Simulation summary

When SiF₃* → SiF₂* + F* on the Si-terminated NbSi₂(10-12) surface is calculated with optB88-vdW//rev-vdW-DF2 (remark: the same calculation in rev-vdW-DF2 missed its lab check; the top lies below the separated reactants or products), the activation barrier from the adsorbed reactant is 0.24 eV. We ran r²SCAN+rVV10//rev-vdW-DF2 on the (011) surface of TiSi (Pnma) (outer planes as cut: Ti2/Si2/Si2/Ti2 at depths of 0.0/0.8/1.4/2.2 Å, axes: 6.5 × 3.6 × 5.0 Å) (remark: not checked against measurements) and found that its work function is 3.59 eV. We ran HSE06 on r²SCAN+rVV10 geometries on 4L MoS₂ (AbA/BcB/CbC/AcA) (atomic planes listed from the bottom, A/B/C for anions and a/b/c for cations) (remark: not checked against measurements) and found that its share of the conduction band minimum on layer 1 from the bottom is 50 %, its share of the conduction band minimum on layer 2 from the bottom is 0.00 %, its share of the conduction band minimum on layer 3 from the bottom is 0.00 % and its share of the conduction band minimum on layer 4 from the bottom is 50 %. We ran r²SCAN+rVV10 on the reaction C2H2(g) → C2H2* (addition to dangling bonds; one C atom bonds to each site) at the two atoms of the upper terrace's last dimer (bare Si and bare Si) on clean vicinal Si(001)-2×1 with rebonded SB steps (4.73 nm² surface cell) (remark: the steps were kept buckled, though a level form with spins is lower in some methods) and found that its zero-point correction to the reaction energy (from the separated reactants to the product) is 0.14 eV. When an In atom (neighbours O at 2.11, 2.12, 2.14, 2.19, 2.23 and 2.52 Å; nearest metal Zn at 3.21 Å; 2.56 Å from the defect) at interstitial H (charge 0; as H on metal; nearest metals Zn at 1.8 Å, Zn at 2.1 Å, In at 2.6 Å, Zn at 2.8 Å and In at 3.1 Å) in amorphous phase of InGaZnO₄ (3 K/ps quench) is calculated with r²SCAN (remark: a learned potential made the glass; the structure isn't a minimum in HSE06; this form is never the stable one in HSE06), the net s spin on the atom (in its PAW sphere) is -0.003 electrons, the net p spin on the atom (in its PAW sphere) is -0.004 electrons and the net d spin on the atom (in its PAW sphere) is -0.001 electrons. We ran r²SCAN on Ru-for-Ti substitution at the (011) twin interface in TiSi₂ with the C54 structure (area per solute 1.13 nm², axis convention a < b < c) (remark: not checked against measurements) and found that its Rice-Wang change in the work of separation per solute atom (negative if embrittling) (solute at its most stable site on either fracture surface) is -0.84 eV, its change in the work of separation per area (solute at its most stable site on either fracture surface) is -0.12 J/m² and its free-surface segregation energy from a substitutional site in bulk TiSi2 (negative if bound) (solute at its most stable site on either fracture surface) is -0.75 eV. When Co(CH3CH(CH3)NC(CH2)NCH(CH3)CH3) adsorbed on Si-terminated CoSi2(111) is calculated with rev-vdW-DF2, the longest C-C bond length within the adsorbate is 1.53 Å, the longest Co-N bond length within the adsorbate is 2.07 Å and the longest C-N bond length within the adsorbate is 1.50 Å. When MoO₂Br₂* → MoO₂Br* + Br* on the Si-terminated Mo₃Si(110) surface is calculated with harmonic transition-state theory on rev-vdW-DF2 (remark: this method missed its lab check on barriers; it probably has a faster way to split), the log10 of the forward rate constant in s⁻¹ (200 °C) is 8.0, the log10 of the forward rate constant in s⁻¹ (300 °C) is 8.9, the log10 of the forward rate constant in s⁻¹ (400 °C) is 9.5, the log10 of the backward rate constant in s⁻¹ (300 °C, per site at unit coverages) is 8.6 and the log10 of the reaction probability per collision from the gas (300 °C) is 0.0. When gaseous BH(OH2)⁺ (doublet, cation of: aquahydridoboron) is calculated with ωB97X-D3(BJ), the zero-point energy is 0.972 eV, the lowest harmonic wavenumber is 470 cm-1 and the highest harmonic wavenumber is 3694 cm-1. We ran scalar-relativistic PBE0 on an isolated pair of neutral Li and Cu atoms (lowest electronic state found, relative to the separate atoms) (remark: not checked against measurements) and found that its interaction energy (0.7 Å apart) is 64.17 eV, its interaction energy (0.8 Å apart) is 37.85 eV, its interaction energy (0.9 Å apart) is 22.74 eV, its interaction energy (1 Å apart) is 13.96 eV, its interaction energy (1.1 Å apart) is 8.722 eV and its interaction energy (1.2 Å apart) is 5.438 eV. When an isolated pair of neutral Pd and Pt atoms (lowest electronic state found, relative to the separate atoms) is calculated with scalar-relativistic LDA (remark: not checked against measurements; lacks spin-orbit coupling, which matters here), the interaction energy (1.8 Å apart) is 2.107 eV, the interaction energy (2 Å apart) is -2.035 eV and the interaction energy (2.2 Å apart) is -3.252 eV. We ran PBE0-D3(BJ) on gaseous Rh(iPr-amd)(C2H4)2 (iPr-amd: N,N'-diisopropylacetamidinato) and found that its dipole moment is 2.00 D, its HOMO energy is -5.48 eV, its calculated HOMO-LUMO gap is 4.61 eV, its zero-point energy is 929.8 kJ/mol, its standard entropy at 298 K is 586 J/(mol K) and its harmonic wavenumber of the strongest infrared band is 1566 cm-1. We ran rev-vdW-DF2 on Si₂* → 2 Si* on Mo(321) (remark: not checked against measurements; an adsorbate's atoms are at most weakly bonded to each other) and found that its reaction energy (each species adsorbed separately) is -0.16 eV. We ran HSE06 on r²SCAN geometries on a Zn atom (neighbours O at 1.93, 2.01, 2.03 and 2.07 Å; H at 2.02 Å; nearest metal Zn at 2.86 Å; 2.02 Å from the defect) at interstitial H (charge 0; as H on metal; nearest metals Zn at 1.7 Å, Zn at 2.0 Å, Zn at 2.0 Å, Zn at 2.7 Å and Zn at 3.1 Å) in a-InZnO (In:Zn = 1:3) (remark: a learned potential made the glass; the structure isn't a minimum in HSE06; the isotropic part lacks core polarization; this form is never the stable one in HSE06) and found that its isotropic ⁶⁷Zn hyperfine coupling is -27.4 MHz, its principal ⁶⁷Zn hyperfine value (smallest in size) is -23.1 MHz, its principal ⁶⁷Zn hyperfine value (middle in size) is -28.5 MHz and its principal ⁶⁷Zn hyperfine value (largest in size) is -30.7 MHz. We ran ωB97M-V//r²SCAN+rVV10 on the reaction O-H* + SnCl4 → O-SnCl3* + HCl on a-Si₂N₂O surface with 1.7 NH₂ nm⁻², 3.4 OH nm⁻² and 3.4 NH nm⁻² (1.18 nm² supercell) (remark: not checked against measurements; its edge-sharing tetrahedra may be unusually reactive; one patch of a glass that a learned potential made; the slab has a lower form) and found that its reaction energy (from the separated reactants to the adsorbed products) is -0.36 eV, its reaction energy (from the separated reactants to the separated products) is -0.16 eV and its desorption energy of the gaseous product is 0.21 eV. We ran r²SCAN with semicore states on an O atom (bonded to 2 Ga and 1 Zn at 1.83 to 1.90 Å) in amorphous 1:3:2 indium-gallium-zinc oxide (undefected host, quenched structure no. 7) (remark: such values missed their lab check; a learned potential made the glass) and found that its quadrupole coupling C_Q of ¹⁷O is 4.98 MHz. We ran PBEsol + SOC + Landauer transport on the [1-100]-tilt symmetric grain boundary on (22-43) in hcp-Os (remark: the same calculation in r2SCAN missed its lab check) and found that its specific resistance is 0.877 fΩ m², its mean electron reflection probability is 52.6 % and its Landauer conductance per area is 0.6002 ×10¹⁵ S/m². We ran r²SCAN-D4//ωB97X-D3(BJ) on MoI₄ + Al(CH₃)₂Cl → MoClI₃ + Al(CH₃)₂I (gas-phase ligand exchange) (remark: not checked against measurements) and found that its reaction enthalpy at 298 K is 20.4 kJ/mol. When a C atom (in C3H9Si; bonded to 3 H and Si; one of 3 alike) of the adsorbed product of the step O-H* + SiMe3(NMe2) → O-SiMe3* + HNMe2 on hydroxylated rutile SnO2(110), with 4.7 terminal OH and 4.7 bridging OH per nm² (0.78 nm⁻² coverage) is calculated with PBEsol ΔSCF on r²SCAN+rVV10 geometries (remark: not checked against measurements; the product may have lower forms), the core-level C 1s binding-energy shift (relative to C bonded to 3 H and Si in gaseous SiMe3(NMe2)) is -0.87 eV. When interstitial O (Oᵢ) in α-Al₂O₃ (R-3c) (q = 0, point group C2) is calculated with r²SCAN, the bond length O-O (at the defect) is 1.462 Å and the net spin moment is 0 μB. When C₂H₄ on Si-terminated h-MoSi₂(10-11) is calculated with rev-vdW-DF2 (remark: this method missed its lab check on binding energies), the harmonic free energy of adsorption at 10 Pa (200 °C) is -0.17 eV, the harmonic free energy of adsorption at 10 Pa (300 °C) is 0.09 eV and the harmonic free energy of adsorption at 10 Pa (400 °C) is 0.34 eV. We ran RPBE on r²SCAN+rVV10 geometries on one Pd atom on free-standing graphene with a single C vacancy under 4% biaxial tensile strain (remark: the same calculation in r2SCAN+rVV10 missed its lab check; the saddle is unconfirmed) and found that its energy relative to the free atom (at the transition state for passing through) is -3.39 eV and its energy relative to an adatom on the pristine sheet (at the transition state for passing through) is -2.51 eV. When the etch step (*N)3Si(NH2) + HF(g) + H2O(g) → (*N)3SiF + H2O(g) + NH3(g) (HF replacing NH2, with H2O as the proton's relay) on β-Si3N4(10-10) with 4.5 NH2 and 4.5 NH per nm² (1.32 nm² cell) is calculated with r²SCAN+rVV10, the highest occupied level of the slab (before the step, relative to vacuum) is -4.84 eV, the lowest unoccupied level of the slab (before the step, relative to vacuum) is -0.72 eV, the highest occupied level of the slab (after the step, with any gaseous product gone, relative to vacuum) is -4.99 eV and the lowest unoccupied level of the slab (after the step, with any gaseous product gone, relative to vacuum) is -0.77 eV. We ran r²SCAN on a stack of amorphous SiO2 between TaN(001) electrodes with 4.0 more O per nm² (interface 2) (remark: one small model of the interface; the same calculation in HSE06 failed its lab check on electron barriers) and found that its hole barrier from the Fermi level to the oxide's VBM is 3.41 eV. We ran collision-limit rate theory on CCSD(T)//ωB97X-D3(BJ) on In(CH₃)₃ + Al(CH₃)₂Cl → In(CH₃)₂Cl + Al(CH₃)₃ (gas-phase ligand exchange) (remark: not checked against measurements; no saddle was found, and the real rate may be far lower) and found that its log10 of an upper bound on the rate constant in cm³ molecule⁻¹ s⁻¹ (100 °C, high-pressure limit) is -12.1, its log10 of an upper bound on the rate constant in cm³ molecule⁻¹ s⁻¹ (200 °C, high-pressure limit) is -11.6, its log10 of an upper bound on the rate constant in cm³ molecule⁻¹ s⁻¹ (300 °C, high-pressure limit) is -11.3 and its log10 of an upper bound on the rate constant in cm³ molecule⁻¹ s⁻¹ (400 °C, high-pressure limit) is -11.1. When the ligand transfer O* + SiF4 → O-SiF3* + F*, which hands F to a top Mo atom (originally bonded to 6 O) on pristine α-MoO₃(010) (1.29 nm² surface cell) is calculated with r²SCAN+rVV10 (remark: the slab may be too thin), the Bader charge of the reacting Mo atom at the transition state is 2.87 e, the Bader charge of the reacting O atom at the transition state is -1.07 e, the Bader charge of the reacting Si atom at the transition state is 3.38 e and the Bader charge of the reacting F atom at the transition state is -0.80 e. We ran ωB97M-V/SMD//B3LYP-D4 on the aqueous cleavage of the Ge-Te bond of GeH2(OH)-TeGeH3 (a cluster model of GeTe) by OH⁻ (3 further explicit waters, etchant at 1 mol/L, direct path with no adduct) (remark: this method missed its lab check) and found that its Gibbs energy of the reactant complex relative to the separated reactants (25 °C) is 9.6 kJ/mol, its Gibbs energy of the transition state relative to the separated reactants (Ge-O forms and Ge-Te breaks, 25 °C) is 47.2 kJ/mol and its Gibbs energy of the product complex relative to the separated reactants (25 °C) is -27.5 kJ/mol. We ran transition-state theory on r²SCAN+rVV10 on the reaction CH3O3S* → CH3O2S* + O* at a full inhibitor layer of methanesulfonic acid (bound by MeSO3H → CH3SO3* + ½ H2; 6.1 per nm²) on clean W(110) surface (1.48 nm² supercell) (remark: this method missed its lab check on layers' densities and losses; the products may lie far above their lowest places) and found that its log10 of the reverse rate constant in s⁻¹ (250 °C) is -9.8. When a vacant C site complexed with Mg substituting for Si (Va_C–Mg_Si) in 4H-SiC (P6₃mc) (on a hexagonal Si lattice site and a quasi-cubic C lattice site, total spin moment 1 μB in the +1 charge state and 0 μB in the 0 charge state) is calculated with HSE (remark: such energies were too low in their lab check), the vertical emission energy if radiative (electron capture at charge +1) is 2.38 eV, the vertical photoionization energy (electron release from charge 0) is 3.13 eV and the vertical photoionization energy (hole release from charge +1) is 0.76 eV. When an isolated neutral Br–Pb atom pair (vs. Ecm, classical scattering on the repulsive part of V(r), lowest state found) is calculated with scalar-relativistic Hartree-Fock (remark: not checked against measurements), the momentum-transfer cross section (at 100 eV) is 5.44 Å², the momentum-transfer cross section (at 300 eV) is 3.45 Å², the momentum-transfer cross section (at 1000 eV) is 1.96 Å² and the momentum-transfer cross section (at 3000 eV) is 1.07 Å². When the gas-phase reaction CH3C(CH3)2CH3 → CH3C(CH2)(CH3)CH3 + H is calculated with ωB97M(2)//PBE0-D3(BJ) (remark: not checked against measurements), the reaction enthalpy at 298 K is 431.3 kJ/mol. We ran ωB97M-V without VV10//ωB97X-D3(BJ) on gaseous Al(OH)2 (name: dihydroxoaluminium) and found that its dipole moment is 2.49 D.